First-principles data

Calculations on an In atom (bonded to 5 O; 2.64 Å from the defect) at an O vacancy holding one H (charge +1; as H on metal; the missing O was bonded to 2 In and 2 Zn; nearest metals Zn at 1.8 Å, Zn at 1.8 Å, In at 2.6 Å, In at 2.7 Å and Ga at 2.8 Å) in amorphous InGaZnO₄ quenched at 270 K/ps with r2SCAN (remark: not checked against measurements; a learned potential made the glass; without the cell's charged background, about 0.2 eV higher per unit of positive charge; with the core hole its sign may differ) yield a ΔEB(In 1s, initial state) with respect to the pristine-film In average of 0.43 eV and an initial-state In 1s core-level binding energy shift relative to the same atom in the defect-free structure of 0.49 eV.